Calculated properties

## (010) Ni2AlP surface (No. 14), d_slab = 8.2 Å
HISS results
near-Fermi-level density of states (DOS, window half-width ≈ 0.2 eV): 0.250 states/eV per atom

## (11-20) Ti6NO2 surface (No. 162), d_slab = 5.1 Å
MGGAC results
near-Fermi-level density of states (DOS, window half-width ≈ 0.2 eV): 1.195 states/eV per atom

## FePt5Zn4 (No. 123)
PBEsol results
near-Fermi-level density of states (DOS, window half-width ≈ 0.2 eV): 0.371 states/eV per atom
spin polarization ratio near the Fermi energy: -32.12 %
VRH shear modulus G: 77.82 GPa
Hill Young's modulus EH: 207.6 GPa
elastic constant C11: 345.2 GPa
elastic constant C12: 111.8 GPa

## (110) Y3ScAl4 surface (No. 123), d_slab = 9.9 Å
HSE06 results
near-Fermi-level density of states (DOS, window half-width ≈ 0.2 eV): 0.414 states/eV per atom

## Zr4PtCu (No. 97)
r2SCAN results
near-Fermi-level density of states (DOS, window half-width ≈ 0.2 eV): 0.984 states/eV per atom

## (11-20) Pd3AuSn6 surface (No. 166), d_slab = 8.8 Å
HSE06 results
remark: doubtful
near-Fermi-level density of states (DOS, window half-width ≈ 0.2 eV): 0.339 states/eV per atom

## TiTaSn, thin (001)-oriented layer, film thickness ~7 Å
LDA results
near-Fermi-level density of states (DOS, window half-width ≈ 0.2 eV): 0.748 states/eV per atom

## (100) BaPd2Sb2 surface (No. 129), d_slab = 4.7 Å
HSE06 results
near-Fermi-level density of states (DOS, window half-width ≈ 0.2 eV): 0.341 states/eV per atom